Computed values

compound; space group; case; theory; remark; surface energy γ [J m-2]
Rh2ZnTe; I4/mmm; (001) surface; r2SCAN meta-GGA; -; 0.09
CuCd2GaTe4; #121; (001)-oriented surface; r²SCAN+rVV10; -; 0.54
K2CuVSe4; #70; (011)-oriented surface; r²SCAN+rVV10; perhaps lowered by a distortion; 0.20
Ba4As2Te; Cc; (13-1) surface; r²SCAN+rVV10; may be polar; 0.66
K2PbSnIBrCl4; #2; (001)-oriented surface; r²SCAN+rVV10; -; 0.21
RbCuSi2; #227; (511)-oriented surface; r2SCAN meta-GGA; -; 0.53
Y3O4; #166; (0001)-oriented surface; r²SCAN+rVV10; -; 0.77
HgCd2; P-3m1; (01-11) surface; r²SCAN+rVV10; -; 0.54
Ti2GaGe3; #51; (102)-oriented surface; r2SCAN meta-GGA; -; 1.40
Fe3Te4; #15; (201)-oriented surface; r2SCAN meta-GGA; -; 0.32
Ta2Ru4SnGe; #123; (112)-oriented surface; r2SCAN meta-GGA; -; 1.67
Rb2SiBr4; #11; (100)-oriented surface; r2SCAN meta-GGA; -; 0.10
Ca2SeS; #160; (11-20)-oriented surface; r²SCAN+rVV10; -; 1.02
TaS2; P63/mmc; (0001) surface; r2SCAN meta-GGA; -; 0.04
Ba2Pd3Ag8Cd6; #166; (0001)-oriented surface; r2SCAN meta-GGA; -; 0.78
LiLuO2; #166; (0001)-oriented surface; r2SCAN meta-GGA; -; 0.69